Computed values

rhombohedral CsKOs₂F₁₂ (R3̄m) was studied in mBEEF, where its net magnetic moment μ equals 0.38 Bohr magnetons per atom.

The (10-10) surface of Eu2PBr (R-3m) (6.1 Å film) was studied in PBEsol, where its net magnetic moment μ equals 3.50 Bohr magnetons per atom.

tetragonal PrFe₂Si₂ (I4/mmm) was studied in r2SCAN (remark: doubtful: it relaxed to a cell whose proportions differ from the given one's by over 8%), where its net magnetic moment μ equals 1.43 Bohr magnetons per atom.

Within v2-sregTM, orthorhombic Co₄RhNiAl₆ (Imm2) is found to have a net magnetic moment μ of 0.14 Bohr magnetons per atom.

Within PBEsol, the (100) surface of Cu2MnSiS4 (I-42m) (13.2 Å film) is found to have a net magnetic moment μ of 0.62 Bohr magnetons per atom.

MnCo3Ni4Al8 (I4/mmm) was studied in r2SCAN, where its net magnetic moment μ equals 0.40 Bohr magnetons per atom.

Within r2SCAN, monoclinic Ni₈Cu₂Au (C2/m) is found to have a net magnetic moment μ of 0.45 Bohr magnetons per atom.

Within HSE06, an orthorhombic Co₃Pt₃Ni₂(010) slab (Immm) (9.3 Å film) (remark: doubtful: the cells may be in different spin or electronic states, so their differences needn't come from the stated change) is found to have a net magnetic moment μ of 1.17 Bohr magnetons per atom.

Within r2SCAN+SOC, rhombohedral cobalt monosilicide (CoSi) (R3̄m) is found to have a net magnetic moment μ of 0.44 Bohr magnetons per atom.

an orthorhombic TaMn₂B₄(010) slab (Immm) (7.8 Å film) was studied in HSE06, where its net magnetic moment μ equals 0.82 Bohr magnetons per atom.

The (10-11) surface of CoNi (P-3m1) (8.2 Å film) was studied in HSE06 (remark: doubtful: the cells may be in different spin or electronic states, so their differences needn't come from the stated change), where its net magnetic moment μ equals 1.44 Bohr magnetons per atom.

A 2D form of monoclinic V₂Sn₃Se₁₀ (C2/m) (2 layers) was studied in HSE06+D3(BJ), where its net magnetic moment μ equals 0.19 Bohr magnetons per atom.

Within LDA, a monoclinic Co₃PtNi₂(100) slab (C2/m) (11.4 Å film) is found to have a net magnetic moment μ of 1.15 Bohr magnetons per atom.

monoclinic Ni₂Co₈Pt (C2/m) was studied in HISS (remark: doubtful: the run may have ended in a false, metastable or unconverged electronic or spin state), where its net magnetic moment μ equals 1.64 Bohr magnetons per atom.

Within PBEsol, the (110) surface of Ca2Ru3O8 (C2/m) (9.9 Å film) is found to have a net magnetic moment μ of 0.00 Bohr magnetons per atom.

tetragonal Sr₂ZnReO₆ (I4/m) was studied in r2SCAN, where its net magnetic moment μ equals 0.10 Bohr magnetons per atom.